Calculated properties

optB88-vdW//r2SCAN+rVV10 predicts that the reaction Ta(NtBu)(NMe2)3 → Ta(NtBu)(NMe2)2* + NMe2* (Ta(NtBu)(NMe2)3 = (tert-butylimido)tris(dimethylamido)tantalum) at a full inhibitor layer of butanethiol (bound by BuSH → C4H9S* + ½ H2; 5.7 per nm²), less one molecule per cell, on bare Ru(0001) (1.57 nm² cell) (remark: not checked against measurements; a structure isn't fully relaxed; from a constrained structure, not a true saddle) has a transition-state energy (relative to the separated reactants) of 4.39 eV, an activation barrier (from the adsorbed state) of 5.42 eV and a shift of the transition-state energy by the inhibitor (inhibited less uninhibited surface, each at its best site) of 7.33 eV.

optB88-vdW//r2SCAN+rVV10 gives the reaction Hf(NEtMe)4 → Hf(NEtMe)3* + NEtMe* (Hf(NEtMe)4 = tetrakis(ethylmethylamido)hafnium) at a full inhibitor layer of butanethiol (bound by BuSH → C4H9S* + ½ H2; 6.1 per nm²) on bare W(110) slab (1.48 nm² of surface per supercell) (remark: not checked against measurements; a surface atom is drawn up, over an unknown barrier; from a constrained structure, not a true saddle) a transition-state energy (relative to the separated reactants) of 9.70 eV, an activation barrier (from the adsorbed state) of 10.51 eV and a shift of the transition-state energy by the inhibitor (inhibited less uninhibited surface, each at its best site) of 12.38 eV.